Computed values

crystal, space group, case, method, onset of the high-absorption region (α ≥ 10/μm) [eV], R at 589 nm [%], real refractive index (589 nm), absorption index k at 589 nm, real refractive index (193 nm), absorption index k at 193 nm
Na2CdBr4, Cmmm, -, r²SCAN, 4.673, 8.974, 1.855, 0.000, 2.344, 0.451
TlSbF8, Amm2, -, PBEsol, 3.804, 9.658, 1.890, 0.126, 1.258, 0.570
MgB2GeO6, R-3, at 8 GPa, r²SCAN, 6.840, 7.830, 1.777, 0.000, 2.058, 0.076
Mg4SSe2Te, "Fmm2, orthorhombic", -, evGW@r²SCAN, 5.321, 12.24, 2.076, 0.000, 3.189, 1.067